DFT results

Sc3FeGa3Sn2 [P-62m], (10-10) surface, 6.0 Å film
functional: DFT-LDA
remark: doubtful: it includes the strain energy of another functional's geometry
surface energy per unit area: 1.22 J/m^2

trigonal Li2BaSrSb2 (11-20) surface [P-3m1, #164], 7.2 Å thick film
functional: PET-MAD-S 1.6+D3(BJ) (machine-learned potential)
surface energy per unit area: 0.83 J/m^2

tetragonal Pd4Au3Al (100) surface [I4/mmm, #139], 10.2 Å thick film
functional: r²SCAN
surface energy per unit area: 1.39 J/m^2

tetragonal Ta4Rh (110) surface [I4/m, #87], 15.1 Å thick film
functional: r²SCAN
surface energy per unit area: 3.53 J/m^2

orthorhombic Ba5Ca (010) surface [Amm2, #38], 8.5 Å thick film
functional: DFT-LDA
remark: doubtful: it includes the strain energy of another functional's geometry
surface energy per unit area: 0.66 J/m^2

rhombohedral Ca2LaZn2Ga2 (11-20) surface [R-3m, #166], 4.4 Å thick film
functional: GGA-PBEsol
surface energy per unit area: 0.98 J/m^2

Rb3AuI2 [I4/mmm], (100) surface, 5.1 Å film
functional: r²SCAN
surface energy per unit area: 0.17 J/m^2

CsYbS2 [R-3m], (11-20) surface, 7.9 Å film
functional: GGA-PBEsol
surface energy per unit area: 0.55 J/m^2

orthorhombic Hf2ZrCN2 (001) surface [Immm, #71], 9.7 Å thick film
functional: HSE
remark: doubtful: it includes the strain energy of another functional's geometry
surface energy per unit area: 2.90 J/m^2

rhombohedral Pb2Sn2S3Se (10-10) surface [R-3m, #166], 6.0 Å thick film
functional: DFT-LDA
remark: doubtful: it includes the strain energy of another functional's geometry
surface energy per unit area: 0.51 J/m^2

orthorhombic GaBiO4 (100) surface [Cmmm, #65], 9.9 Å thick film
functional: GGA-PBEsol
surface energy per unit area: 1.35 J/m^2

trigonal RuNi (11-20) surface [P3m1, #156], 3.9 Å thick film
functional: GGA-PBEsol
surface energy per unit area: 3.05 J/m^2

tetragonal YNi4Sb2 (100) surface [P42/mnm, #136], 11.1 Å thick film
functional: optPBE-vdW
remark: doubtful: it includes the strain energy of another functional's geometry
surface energy per unit area: 1.23 J/m^2

tetragonal HfAsP (100) surface [P4/nmm, #129], 3.6 Å thick film
functional: HSE
remark: doubtful: it includes the strain energy of another functional's geometry
surface energy per unit area: 0.83 J/m^2

trigonal CoAg2Cu3 (10-10) surface [P-3m1, #164], 6.9 Å thick film
functional: EAM (force field)
surface energy per unit area: 1.30 J/m^2

tetragonal ScTi2PtN (100) surface [I4/mcm, #140], 8.5 Å thick film
functional: r²SCAN
surface energy per unit area: 2.10 J/m^2